- Ca₂PdNiAs₄ (space group Pm, #6): PBEsol DOS within ~0.4 eV of EF 0.372 states/eV per atom
- HfNb₂B₄ (space group Immm, #71): LDA DOS within ~0.2 eV of EF 0.160 states/eV per atom